DFT results

Q: What does vdW-DF3-opt1 give for Zn3CuO4 (Pm-3m) (remark: doubtful: the cell and its end members may not have kept one structure)?
A: The E_mix (ref. ZnO and CuO, both Fm-3m) is 0.362 meV atom⁻¹.